{"compound": "oxygen interstitial near the interface between monoclinic HfO2(001) and amorphous SiO2", "system": "5.4 Å into the amorphous SiO2 from interface 2, bonded to 2 Si at charge 0, bonded to 2 Si at charge -2", "method": "HISS", "remark": "one site in one model; a metastable level in HSE06; the defect moves or rebonds away from this site; the same calculation in HSE06 missed its lab check", "transition level above valence band of monoclinic HfO2 (0/-1) [eV]": 3.49}